Within DFT-LDA, Cd₃Hg₂MgSe₂Te₄ (space group P1, triclinic) (remark: doubtful: the gap is so narrow that the bands may be inverted) is found to have an electron effective mass of 0.03 m₀.
Within mTASK, BGa₃P₄ (space group R3m, rhombohedral) is found to have an electron effective mass of 0.23 m₀.
Within DFT (r2SCAN), BaMgAsCl (space group P4/nmm) is found to have an electron effective mass of 0.35 m₀.
Within r2SCAN+D3(BJ), CdS₄Se₂Zn₅ (space group P3m1, trigonal) is found to have an electron effective mass of 0.17 m₀.
Within DFT (PBEsol), BeBiNa (space group P6₃/mmc, hexagonal) (remark: doubtful: two programs disagree under PBEsol) is found to have an electron effective mass of 0.09 m₀.
AlIn₃O₆ (space group R3, rhombohedral) was studied in HLE16, where its electron effective mass equals 0.28 m₀.
Within mBEEF, Cd₂HgMgS₄ (space group I4̄2m, tetragonal) is found to have an electron effective mass of 0.21 m₀.
Be₂HgSe₄Zn (space group Cm, monoclinic) was studied in DFT (r2SCAN), where its electron effective mass equals 0.15 m₀.